WV3S4Te4 [P-6m2] | rev-vdW-DF2 | net magnetic moment 0.2 μB/atom
BaSr3SeTe3 [Amm2], -1% (010) biaxial strain | HSE06 | theoretical smallest direct gap 2.418 eV | hole mass (harmonic mean over directions) 0.388 m_e | energy relative to the unstrained cell 2.245 meV/atom | mean in-plane stress, positive in tension -0.965 GPa
Nb5Pb [Cmmm], +0.5% (010) biaxial strain | r2SCAN | lattice constant a 4.701 Å | lattice constant b 13.77 Å | lattice constant c 3.515 Å | density 9.801 g/cm³ | mean distance to the nearest neighbour 2.844 Å | shortest distance from Pb to its first shell of neighbours 2.935 Å
Tl2CuAuI6 [I4/mmm] | PBEsol | lowest optical phonon at the zone centre (negative if imaginary) -33.61 cm⁻¹